DFT results

- ordered CsSrP₀.₅As₀.₅ (space group P4mm), Si incorporated on the As sublattice (SiAs), 12.5% Si: GGA-PBEsol net magnetic moment of the simulation cell (spin only) 1 Bohr magnetons